First-principles data

Q: What does PBEsol give for rhombohedral LaSb<sub>5</sub>O<sub>12</sub> [R-3m, rhombohedral] (+1.5% biaxial strain in the (0001) plane, other dimensions held)?
A: The energy difference ΔE with respect to the unstrained lattice is 4.724 meV atom⁻¹ and the mean biaxial stress (tension positive) is 3.822 GPa.

Task: estimate the SevenNet-0 (machine-learned potential) result for naquite (iron monosilicide) (+0.8% uniaxial strain along [111]).
Answer: energy difference ΔE with respect to the unstrained lattice 0.387 meV atom⁻¹ and uniaxial tensile stress (negative in compression) 1.414 GPa

Q: What does RPBE give for R8 silicon [R-3, rhombohedral] (+1% biaxial strain in the (0001) plane)?
A: The energy difference ΔE with respect to the unstrained lattice is 2.145 meV atom⁻¹ and the mean biaxial stress (tension positive) is 1.794 GPa.

Q: What does rev-vdW-DF2 give for hexagonal SnWTe<sub>4</sub> [P-6m2, hexagonal] (-1.5% biaxial strain in the (0001) plane) (remark: doubtful)?
A: The energy difference ΔE with respect to the unstrained lattice is 4.216 meV atom⁻¹.

Task: estimate the PBE result for monoclinic Ag<sub>2</sub>ZnO<sub>2</sub> [P2<sub>1</sub>/c, monoclinic] (-1% biaxial strain in the (100) plane).
Answer: energy difference ΔE with respect to the unstrained lattice 1.053 meV atom⁻¹ and mean biaxial stress (tension positive) -1.049 GPa

Task: estimate the PET-OMAD-S (machine-learned potential) result for monoclinic TiNbGe<sub>2</sub>Si<sub>2</sub> [C2, monoclinic] (+2.25% shear strain between [010] and [100]).
Answer: energy difference ΔE with respect to the unstrained lattice 2.394 meV atom⁻¹ and τ<sub>shear</sub> 2.278 GPa

Q: What does rVV10 give for trigonal ordered Si<sub>0.5</sub>Ge<sub>0.5</sub> [P3m1, trigonal] (+2% biaxial strain in the (10-10) plane)?
A: The energy difference ΔE with respect to the unstrained lattice is 8.890 meV atom⁻¹ and the mean biaxial stress (tension positive) is 3.082 GPa.

Task: estimate the PET-OMAD-S (machine-learned potential) result for tetragonal MgAl<sub>2</sub>S<sub>2</sub>Se<sub>2</sub> [I4<sub>1</sub>md, tetragonal] (+2.4% biaxial strain in the (001) plane).
Answer: energy difference ΔE with respect to the unstrained lattice 4.782 meV atom⁻¹ and mean biaxial stress (tension positive) 1.515 GPa

Q: What does MACE-MPA-0 (machine-learned potential) give for tetragonal Mg<sub>4</sub>MnO<sub>5</sub> [I4/mmm, tetragonal] (-2% biaxial strain in the (001) plane)?
A: The energy difference ΔE with respect to the unstrained lattice is 6.915 meV atom⁻¹ and the mean biaxial stress (tension positive) is -5.741 GPa.

Q: What does PBE give for a sheet of W2S3Se (+2% uniaxial strain along a shortest lattice vector)?
A: The energy difference ΔE with respect to the unstrained lattice is 4.477 meV atom⁻¹ and the uniaxial stress as force per unit width (positive for tension) is 2.448 N/m.

Q: What does PET-MAD-S 1.6 (machine-learned potential) give for Ba4Ti2PtO10 [Cmce] (+1% uniaxial strain along [010])?
A: The energy difference ΔE with respect to the unstrained lattice is 0.546 meV atom⁻¹ and the uniaxial tensile stress (negative in compression) is 1.163 GPa.

Q: What does PBE give for cubic Laves phase NbCo<sub>2</sub> (+3% biaxial strain in the (001) plane) (remark: doubtful)?
A: The energy difference ΔE with respect to the unstrained lattice is 22.93 meV atom⁻¹.

Task: estimate the PBEsol result for NiAs-type SnCu [P63/mmc] (+0.75% uniaxial strain along [0001]) (remark: doubtful).
Answer: energy difference ΔE with respect to the unstrained lattice 0.749 meV atom⁻¹

Q: What does PET-OMat-S (machine-learned potential) give for orthorhombic Hf<sub>3</sub>Zr<sub>3</sub>Al<sub>2</sub>N<sub>2</sub> [Amm2, orthorhombic] (+3.6% biaxial strain in the (100) plane, other dimensions held)?
A: The energy difference ΔE with respect to the unstrained lattice is 40.37 meV atom⁻¹ and the mean biaxial stress (tension positive) is 9.567 GPa.

Q: What does PET-OMat-S (machine-learned potential) give for monoclinic Ir<sub>2</sub>PtNiSi<sub>4</sub> [Pm, monoclinic] (+2.4% uniaxial strain along [100])?
A: The energy difference ΔE with respect to the unstrained lattice is 5.675 meV atom⁻¹ and the uniaxial tensile stress (negative in compression) is 5.388 GPa.

Task: estimate the PBE result for In4Sb3Bi [Pmm2] (+1.5% shear strain between [010] and [001]).
Answer: energy difference ΔE with respect to the unstrained lattice 0.568 meV atom⁻¹ and τ<sub>shear</sub> 0.324 GPa